## amorphous oxide of Ga and Zn in the atomic ratio 5:1, Ga atom (neighbours O at 1.82, 1.83, 1.87 and 1.92 Å; nearest metal Ga at 2.98 Å; 2.06 Å from the defect) at an O vacancy (charge +2; the missing O was bonded to 3 Ga; nearest metals Ga at 2.0 Å, Ga at 2.1 Å, Ga at 2.7 Å, Ga at 2.9 Å and Ga at 3.3 Å)
HSE06 ΔSCF on r2SCAN geometries results
remark: not checked against measurements; a learned potential made the glass; includes a lasting rearrangement of the glass; without the cell's charged background, about 0.2 eV higher per unit of positive charge
core-level Ga 2p binding-energy shift (relative to its element's mean in the defect-free film): 0.67 eV

## amorphous In-Ga oxide (In:Ga = 1:5), Ga atom (neighbours O at 1.86, 1.86 and 1.87 Å; H at 1.53 Å; nearest metal Ga at 2.94 Å; 1.53 Å from the defect) at an O vacancy holding one H (charge -1; as H on metal; the missing O was bonded to 3 Ga; nearest metals Ga at 1.8 Å, Ga at 1.8 Å, Ga at 2.0 Å, Ga at 3.3 Å and Ga at 3.6 Å)
LAK ΔSCF on r2SCAN geometries results
remark: not checked against measurements; a learned potential made the glass; metals trap two of the electrons, and in HSE06 such forms are almost never as stable as charge +1; without the cell's charged background, about 0.2 eV higher per unit of positive charge
core-level Ga 2p binding-energy shift (relative to its element's mean in the defect-free film): -0.54 eV

## a-InGaZnO (In:Ga:Zn = 1:4:1), Ga atom (with a share of the trapped electrons; neighbours O at 1.89, 1.89 and 1.99 Å; nearest metal Ga at 2.43 Å; 1.57 Å from the defect) at an O vacancy (charge 0; the missing O was bonded to 3 Ga; nearest metals Ga at 1.5 Å, Ga at 1.6 Å, Ga at 2.6 Å, Ga at 3.5 Å and Zn at 3.5 Å)
r2SCAN ΔSCF results
remark: not checked against measurements; a learned potential made the glass
core-level Ga 2p binding-energy shift (relative to its element's mean in the defect-free film): -0.13 eV